Simulation summary

Within DFT (PBEsol), Co3Cu2Be2Al2 (I4mm) is found to have a ρ$_{ph}$(300 K) along the most conductive axis of 5.76 μΩ cm, a ratio of the resistivity along the least conductive direction to that along the most conductive of 1.82, a phonon-limited electrical resistivity at 77 K from the Ziman formula of 0.69 μΩ cm, a temperature coefficient of the phonon-limited resistivity at 300 K of 0.41 % per K, a τ$_{Drude}$(300 K) of 37.2 fs and a plasma frequency (PBEsol) of 4.41 eV.

Within DFT (PBEsol), orthorhombic Zn$_{2}$Y (Imma, #74) is found to have a ρ$_{ph}$(300 K) along the most conductive axis of 26.30 μΩ cm, a ratio of the resistivity along the least conductive direction to that along the most conductive of 1.49, a phonon-limited electrical resistivity at 77 K from the Ziman formula of 6.18 μΩ cm, a temperature coefficient of the phonon-limited resistivity at 300 K of 0.35 % per K, a τ$_{Drude}$(300 K) of 8.7 fs and a plasma frequency (PBEsol) of 4.10 eV.